First-principles data

Task: estimate the r2SCAN meta-GGA result for Hf3Fe2Ag (P4/mmm).
Answer: magnon energy bandwidth 399 meV, max. magnon speed 29 km/s and lowest spin-wave speed c_min 22 km/s